First-principles data

r2SCAN predicts that the L12 Al3Sc(111) / 3 atomic planes of N-terminated rock-salt TiN(111) / L12 Al3Sc(111) junction (lowest layer first, 2D unit cells matched 1:4:1, largest strain 2.3%, close-packed atomic rows parallel, two aligned leads) (remark: an idealized interface) has an interlayer separation d (TiN/upper Al3Sc) of 1.15 angstrom, a shortest N-Al distance across the top TiN/Al3Sc interface of 1.99 angstrom, a shortest N-Sc distance across the top TiN/Al3Sc interface of 2.18 angstrom, a shortest Ti-Al distance across the top TiN/Al3Sc interface of 2.92 angstrom and a shortest Ti-Sc distance across the top TiN/Al3Sc interface of 3.04 angstrom.